Simulation summary

| Formula | Symmetry | System | Functional | Remark | Result | expt. |
|---|---|---|---|---|---|---|
| Sn3SiGe4 | Cm | +1% biaxial strain in the (001) plane | r²SCAN | - | V/N 27 Å^3/atom | - |
| NaSbO3 | Cmcm | - | GGA-PBEsol | - | heat of formation -1.6 eV/atom | - |
| gamma-Ca2SiO4 | Pnma, orthorhombic | (001) biaxial strain, ε = -4.5% | HSE06@PBE | - | calculated lowest direct bandgap 6.293 eV | - |
| TaRuNiCo | Pmmm, orthorhombic | - | GGA-PBEsol | - | calculated Eg 0.0 eV | - |
| Pd4GeSi3 | Pm, monoclinic | (010) biaxial strain, ε = -3% | RPBE | - | near-Fermi-level density of states (DOS, window half-width ≈ 0.2 eV) 0.227 states/eV per atom | - |
| HfZrO4 | Pc, monoclinic | (010) biaxial strain, ε = -0.5% | SevenNet-l3i5 (machine-learned potential) | - | V/N 12 Å^3/atom | - |
| CdHgZnTe3 | Imm2, orthorhombic | - | HSE06@PBE | doubtful: differences from other cells or methods may come from unequal k-meshes, smearings or other settings | calculated lowest direct bandgap 1.064 eV | - |
| Cs2Rb2Cl3Br | P4mm, tetragonal | (100) biaxial strain, ε = +1.6% | r²SCAN | - | relative permittivity εr (electronic contribution, averaged over directions) 2.572 | - |
| CdZnO2 | P3m1 | +1.5% uniaxial strain along [0001], other dimensions held | GGA-PBE | - | calculated Eg 0.0 eV | - |
| FeNi2 | I4/mmm, tetragonal | (001) biaxial strain, ε = +1.6% | GGA-PBEsol | - | V/N 11 Å^3/atom | - |
| SnWO5 | Pmn2_1, orthorhombic | pressure: 6 GPa | GGA-PBE | - | calculated lowest direct bandgap 1.206 eV | - |
| MgCu4O5 | R3m, rhombohedral | - | GGA-PBE | - | heat of formation -0.9 eV/atom | - |
| HfZrSi2 | P2_1/c, monoclinic | - | GGA-PBEsol | - | near-Fermi-level density of states (DOS, window half-width ≈ 0.4 eV) 0.291 states/eV per atom | - |
| Hf3WC4 | R-3m, rhombohedral | - | GGA-PBE | - | near-Fermi-level density of states (DOS, window half-width ≈ 0.2 eV) 0.214 states/eV per atom | - |
| NaCuF2 | P4/mmm, tetragonal | - | PET-MAD-S 1.6 (machine-learned potential) | - | elastic stiffness coefficient c44 21.06 GPa | - |
| TiMo3N4 | P-6m2, hexagonal | +1.6% axial strain in the [11-20] direction | MS2 | - | V/N 10 Å^3/atom | - |
| HgAl2S4 | I-4 | at 2 GPa | GGA-PBEsol | - | a-axis lattice constant 5.427 Å; lattice parameter c 10.09 Å; crystal density 4.276 g/cm3; mean nearest-neighbour distance 2.292 Å; mean bond length between the S site and its 3 nearest neighbours 2.344 Å | HgAl2S4 (tetragonal, chalcopyrite type, I-4) at ambient pressure: a = 5.477 Å, density = 4.11 g/cm³ (X-ray density) |
| RbAu3AsI | P3m1 | - | GGA-PBEsol | - | heat of formation -0.2 eV/atom | - |
| wurtzite MgSe | P63mc | +4.5% biaxial strain in the (11-20) plane | PBEsol+D3(BJ) | - | calculated Eg 2.2 eV | unstrained MgSe (zinc blende, F-43m): band gap = 4.05 eV (300 K) |
| MoTe2 | - | sheet, +3.6% biaxial strain in its plane | HSE06@PBE | - | conduction band minimum below the vacuum level 3.7 eV | - |
| KNaGa2O4 | P1, triclinic | - | WC | - | V/N 11 Å^3/atom | - |
| Ru2Si | P-62m, hexagonal | - | GGA-PBEsol | - | near-Fermi-level density of states (DOS, window half-width ≈ 0.2 eV) 0.730 states/eV per atom | - |
| Mg3Pb2SiCl18 | - | isolated sheet | GGA-PBEsol | - | calculated Eg 1.7 eV | - |
| W3GaN | Pm-3m | -3.6% uniaxial strain along [001], other dimensions held | PET-OMat-S (machine-learned potential) | - | strain energy per atom 33.70 meV atom⁻¹; uniaxial stress σ (positive in tension) -22.23 GPa | - |